Simulation summary

ZrTiSeS3O2, sheet, +1% biaxial strain in its plane / DFT (PBEsol) / theoretical min. direct gap 0.732 eV
hexagonal calcium iron nitride Ca3FeN3 in P63/m, biaxial ε∥ = +1%, (0001) plane / DFT (PBEsol) / out-of-plane strain ε⊥ for the (0001) orientation -0.500 %